V7Co6 (R-3m) by DFT-r2SCAN => magnetic moment per atom 0.00 μ_B/atom
(110)-oriented Ni2Tc surface (Immm), no spin by DFT-r2SCAN => work function 5.10 eV
Rh3Zn4 (I4/mmm) by DFT-r2SCAN => atomic volume 13.3 Å3/atom
Bi3ScSe6 (P21/m) by Boltzmann equation in r2SCAN+rVV10 => relative coherence contribution to the lattice thermal conductivity at 300 K (BTE, r2SCAN) 37.91 %, max-to-min anisotropy ratio of the phonon thermal conductivity at 300 K from r²SCAN BTE calculations 2.42, minimum over directions of the lattice thermal conductivity κl at 300 K from r2SCAN Boltzmann transport 0.39 W/mK, r2SCAN Boltzmann-equation mean phonon linewidth relative to frequency at 300 K 6.24 %, direction-averaged lattice contribution to the thermal conductivity at 300 K from Boltzmann transport theory at the r2SCAN level 0.63 W/mK
CsFNb4O5 (P4/mmm) by DFT-r2SCAN => magnetic moment per atom 0.00 μ_B/atom
CaMn4Si4Tm3 (P4mm) by DFT-r2SCAN => mass per unit volume 6.43 g/cc, energy above the convex hull of competing phases 33 meV per atom, DOS at the Fermi level 0.60 per eV per atom
Ca2VN3 (C2/c) by DFT-r2SCAN => modulus of rigidity (G) 55 GPa, Young's modulus of elasticity 141 GPa
Cs2Pd3S4 (Fmmm) by DFT-HSE06 => computed band gap 2.44 eV
FeGa2Zr6 (P-62m) by PBEsol, Reuss's bound at 300 K => PBEsol Reuss bulk modulus KR at 300 K 112.8 GPa
Ba2Br2Te (P-3m1), temperature: 300, mass of: Br, mass: 35.5 by Boltzmann equation in r2SCAN+rVV10, with Br's mass set to 35.5 => relative coherence contribution to the lattice thermal conductivity at 300 K (BTE, r2SCAN, one element's mass changed) 3.39 %, four-phonon contribution to the total scattering rate of heat-carrying phonons at 300 K with one element's mass modified (BTE, r2SCAN) 10.8 %, mean free path Λ50 at which the normalized cumulative κ_lat reaches 0.5 (r²SCAN BTE, one element's mass modified, T = 300 K) 24.2 nm, a-axis lattice thermal conductivity κ_lat at 300 K with mass substitution on one element (r2SCAN, phonon BTE) 1.98 W/mK, b-direction κph at 300 K from the Peierls–Boltzmann equation at the r²SCAN level, with one element assigned a different atomic mass 1.98 W/mK, lattice thermal conductivity along the c axis at 300 K (BTE, r2SCAN, one element's mass modified) 2.25 W/mK
Cu2CdSiSe4 (I-42m) by r2SCANh => magnetic moment per atom 0.00 μ_B/atom
HgMg4S5 (Cmc21) by DFT-HSE06 => computed minimum vertical gap between the valence and conduction bands 3.33 eV